DFT results

We ran DFT (PBEsol) on a S-for-N substitution (next to 2 Ti and 4 Zr) in ZrTi2CN2 (I4mm, tetragonal) (1 out of 10) and found that its mean density of states in a window of roughly ±0.4 eV centred on E_F is 0.329 states/eV per atom.

When C15 Mo2Zr is calculated with WC, the mean density of states in a window of roughly ±0.4 eV centred on E_F is 0.651 states/eV per atom.

We ran DFT (PBE) on a neutral vacancy on the Fe sublattice in B2 FeCo (Pm-3m, cubic) (cell size N_atoms = 32) (remark: doubtful) and found that its mean density of states in a window of roughly ±0.4 eV centred on E_F is 0.562 states/eV per atom and its degree of spin polarisation around E_F is -47.08 %.

When an As-for-C substitution (next to 3 Si and 1 Ta) in TaSiC2 (P3m1, trigonal) (dopant: As, 25%) is calculated with DFT (PBEsol), the mean density of states in a window of roughly ±0.4 eV centred on E_F is 0.318 states/eV per atom.

When a neutral Fe vacancy in FeNiB2 (P21/m) (32-atom cell) is calculated with DFT (PBE), the mean density of states in a window of roughly ±0.4 eV centred on E_F is 0.460 states/eV per atom.

We ran DFT (PBE) on ruthenia (Pa-3, cubic) and found that its mean density of states in a window of roughly ±0.4 eV centred on E_F is 0.490 states/eV per atom.

We ran DFT (PBEsol) on neutral H in an interstitial position in Sc2YN3 (P-3m1, trigonal) (cell size N_atoms = 24) and found that its mean density of states in a window of roughly ±0.4 eV centred on E_F is 0.083 states/eV per atom.

When a Zr-for-Hf substitution (site 1 of 2) in VHf2N3 (P-3m1, trigonal) (dopant: Zr, 25%) is calculated with DFT (PBE), the mean density of states in a window of roughly ±0.4 eV centred on E_F is 0.496 states/eV per atom.

We ran rSCAN on ZrHfCN (R3m, rhombohedral) and found that its mean density of states in a window of roughly ±0.4 eV centred on E_F is 0.230 states/eV per atom.

When neutral Si on the Pt site in MnP-type platinum monosilicide (cell size N_atoms = 32) is calculated with DFT (PBE), the mean density of states in a window of roughly ±0.4 eV centred on E_F is 0.297 states/eV per atom.

We ran PBE+D4 on LiC12 (P6/mmm, hexagonal) and found that its mean density of states in a window of roughly ±0.4 eV centred on E_F is 0.127 states/eV per atom.

When Zr2RuC (P63/mmc) is calculated with DFT (PBEsol), the mean density of states in a window of roughly ±0.4 eV centred on E_F is 0.615 states/eV per atom.